CH2CCH adsorbed on Al/Cu-terminated θ-CuAl2(101) was studied in rev-vdW-DF2 (remark: this method missed its lab check), where its formation energy w.r.t. CH<sub>4</sub>(g) + H<sub>2</sub>(g) equals 3.56 eV.
interstitial H near the SiO<sub>2</sub>/4H-SiC interfaces on both polar faces (model 3) (4.9 Å into the 4H-SiC from interface 1, the Si face, (0001), of 4H-SiC against SiO2, bonded to 1 C + 1 Si at charge +1, bonded to 3 Si at charge -1, Fermi level at the VBM of 4H-SiC, against H2 molecules) was studied in DFT (r2SCAN) (remark: one site in one model; not checked against measurements), where its E<sub>f</sub> (q = +1) equals 0.94 eV, its E<sub>f</sub> (q = 0) equals 2.89 eV and its E<sub>f</sub> (q = -1) equals 3.80 eV.
Within RPBE//rev-vdW-DF2, C<sub>2</sub>H<sub>5</sub> adsorbed on Mo(110) with a precoverage of 1.8 CH<sub>2</sub>CHCHCH<sub>2</sub> nm⁻² (1.12 nm² cell) (remark: the same calculation in rev-vdW-DF2 missed its lab check on clean surfaces; the layer has a lower arrangement that the search missed) is found to have a formation energy w.r.t. CH<sub>4</sub>(g) + H<sub>2</sub>(g) of 1.58 eV and a ΔΔE_ads vs. clean surface (positive = weaker binding) of 0.26 eV.
CH3O adsorbed on Ru(0001) precovered with 11.8 F per nm² (1.02 nm² cell) was studied in r2SCAN+rVV10//rev-vdW-DF2 (remark: the same calculation in rev-vdW-DF2 missed its lab check on clean surfaces), where its ΔE<sub>f</sub> (vs. CH<sub>4</sub>(g), H<sub>2</sub>O(g), H<sub>2</sub>(g)) equals 0.56 eV and its ΔΔE_ads vs. clean surface (positive = weaker binding) equals 0.24 eV.
Within optB88-vdW//rev-vdW-DF2, OH adsorbed on the Ir(111) surface with 1.2 preadsorbed EtCp ligands per nm² (1.61 nm² cell) (remark: the same calculation in rev-vdW-DF2 missed its lab check on clean surfaces) is found to have a formation energy w.r.t. H<sub>2</sub>O(g) + H<sub>2</sub>(g) of 0.08 eV.
hydrogen atom adsorbed on Ni/Si-terminated NiSi (111) at a CH<sub>2</sub>CHCH<sub>2</sub> precoverage of 1.7 per nm² (1.16 nm² cell) was studied in rev-vdW-DF2 (remark: this method missed its lab check on clean surfaces), where its formation energy referenced to gas-phase H<sub>2</sub> equals -0.60 eV and its ΔΔE_ads vs. clean surface (positive = weaker binding) equals 0.01 eV.
Rh(100) with adsorbed Rh(CH<sub>2</sub>CHCH)(CO)<sub>2</sub> was studied in RPBE//rev-vdW-DF2 (remark: the same calculation in rev-vdW-DF2 missed its lab check), where its E<sub>form</sub> using solid Rh and CH<sub>4</sub>, H<sub>2</sub>O and H<sub>2</sub> gases as references equals 6.24 eV.
SiFN(CH3)2 adsorbed on Co/Si-terminated CoSi2(110) was studied in r2SCAN+rVV10//rev-vdW-DF2 (remark: the same calculation in rev-vdW-DF2 missed its lab check; the surface itself rearranges), where its ΔE<sub>f</sub> (references: CH<sub>4</sub>(g), NH<sub>3</sub>(g), SiH<sub>4</sub>(g), HF(g), H<sub>2</sub>(g)) equals -0.68 eV.
Cu(CH3C(O)CHC(CH2)O)(acac) adsorbed on Al/Cu-terminated η2-CuAl(001) (axes b < c < a) (acac: acetylacetonate) was studied in r2SCAN+rVV10//rev-vdW-DF2 (remark: the same calculation in rev-vdW-DF2 missed its lab check), where its E<sub>form</sub> using solid Cu and CH<sub>4</sub>, H<sub>2</sub>O and H<sub>2</sub> gases as references equals 7.97 eV.